Task: estimate the rev-vdW-DF2 result for the band of the O-H stretch of hydrogen-bonded OH bonded to Si (the lower in wavenumber of 2 such; one mode per cell) at the reacting site before the step O-H* + O-Hf(OH)3* → (O)2Hf(OH)2* + H2O (earlier: HfCl4 binds at O-H and loses Cl as HCl, then H2O replaces the grafted group's Cl with OH, releasing HCl (three times)) on amorphous SiO2 with 4.1 OH per nm² (1.5 nm² cell) (remark: not checked against measurements; one small patch, and a learned potential made the glass).
Answer: IR band intensity per simulation cell (electric field along the surface normal) 520 km/mol